Compound  Symmetry  System  Method  Remark  Lowest direct QP gap from one-shot GW starting from r2SCAN [eV]  Direct QP gap minus fundamental QP gap (G_0W_0 from r2SCAN) [eV]
O4RhTa  Cmm2  start: r²SCAN  G0W0 from r²SCAN  -  1.48  0.04
samarium tantalum oxynitride  Pmn21  -  G0W0 from r²SCAN  4f levels left out  2.48  0.10
Si(SO4)2  Pnnm  start: r²SCAN  G0W0 from r²SCAN  -  8.27  0.00
CaFe2O4-type calcium gallate  -  start: r²SCAN  G0W0 from r²SCAN  -  5.83  0.14